Simulation summary

DD-r2SCANH gives InGa₇P₅As₃ (Pm, monoclinic) a calculated widest gap near the Fermi level of 1.851 eV and a calculated gap between filled and empty levels of 1.851 eV.